DFT results

According to RPBE on rescaled rev-vdW-DF2 geometries, Ge in place of one Si atom 2.7 Å below the Si-terminated hexagonal MoSi2(10-11) surface (remark: the same calculation in rev-vdW-DF2 missed its lab check on pure metals) has an E_sub (Ge replacing Si, solid Ge and Si as references) of 0.69 eV and a segregation energy E_seg with respect to the same type of site at a depth of 4.5 Å (negative if this site is favoured) of -0.03 eV.
According to rev-vdW-DF2, CpH adsorbed on Si-terminated PtSi(011) (axes b < a < c) (remark: this method missed its lab check on binding energies) has a harmonic free energy of adsorption at 10 Pa and 200 °C of -0.76 eV, a harmonic free energy of adsorption at 10 Pa and 300 °C of -0.48 eV and a harmonic free energy of adsorption at 10 Pa and 400 °C of -0.19 eV.
At the r²SCAN level, a vacancy on the oxygen sublattice in wurtzite zinc monoxide [P63mc] (total magnetization (μB): 0 for q = +2, 1 for q = +1) (remark: one charge is never the lowest (negative U)) shows a ΔQ (+2/+1) of 6.65 amu^½ Å and a largest atom displacement on changing charge state, +2/+1 of 0.40 Å.
At the LDA on r2SCAN+rVV10 geometries level, a free-standing (11-20) film of 4 cation layers cut from hexagonal (P-3m1) La2O3 (Miller indices referred to a 3.9 × 3.9 × 6.1 Å cell, clean surface) (remark: not checked against measurements) shows a surface energy per unit area (mean of both faces) of 1.20 J m⁻², an energy relative to the bulk hexagonal (P-3m1) phase of 772.5 meV per cation and an abs. face-to-face vacuum-level offset of 0.00 eV.
According to r²SCAN, S segregant at the Ti-terminated Rh(111)/TiN(111) coincidence interface (substitution at the most compressed Rh site, coverage one solute per 1.00 nm², 16 and 13 surface cells matched, relative rotation 13.9°, TiN strained -0.4% and -0.4%) (remark: not checked against measurements; an idealized interface, with no sites tried inside the TiN) has an energy of the segregated solute minus that of the solute on a substitutional site in bulk Rh of -0.30 eV.
According to transition-state theory on ωB97M-V//r2SCAN+rVV10, the reaction [C8H11O2Si]* + Mo(CO)6 → [C8H11O2Si]Mo(CO)5* + CO at a full inhibitor layer of trimethoxy(phenyl)silane (bound by SiPh(OMe)3 + H* → SiC8H11O2* + CH4O; 2.1 per nm²) on amorphous SiO2 surface with an OH density of 4.1 nm⁻² (1.45 nm² supercell, gas pressure 10 Pa) (remark: not checked against measurements; one patch of a glass that a learned potential made; the slab has a lower form; with estimated vibrations) has a log10 of net reaction events per site per second at 150 °C, disregarding competing reactions of -6.5, a log10 of net reaction events per site per second at 250 °C, disregarding competing reactions of -5.2 and a log10 of net reaction events per site per second at 350 °C, disregarding competing reactions of -4.2.
According to r2SCAN ΔSCF on r2SCAN+rVV10 geometries, a surface N atom (bonded to H and 3 Al; donating an H bond to O; 1.7 Å below the surface's top heavy atom; one of 6 alike) of AlN(10-10) fully covered with Al-OH and N-H groups (one OH per top Al, one H per top N) (remark: its lab check passed, but had no case like this; the surface is metastable, as it has a lower form) has a N 1s binding energy (referenced to the vacuum level, calibrated to one measured line) of 402.84 eV, a binding energy offset of the nitrogen 1s photoemission peak from the substrate's own peak of 1.06 eV, an initial-state contribution to the N 1s core-level shift relative to the substrate peak of 0.39 eV and a screening component of the substrate-referenced nitrogen 1s binding-energy shift of 0.67 eV.
At the r²SCAN level, polar orthorhombic (Pca21) Hf0.5Zr0.5O2 with Al on 3.12% of the cation sites, Y on 3.12% of the cation sites and compensating vacancies on 1.56% of the O sites (stress-free, one quasi-random Hf15Zr15AlYO63 cell, uniform polarization reversal with the polar and spacer layers swapping roles) (remark: the same calculation in r2SCAN+rVV10 missed its lab check; another path to the same state is lower; real films switch at far lower fields) shows an intrinsic switching field from the maximum slope of the energy path, forward of 13.0 MV/cm and a backward intrinsic coercive field (maximum-slope estimate from the switching path) of 8.4 MV/cm.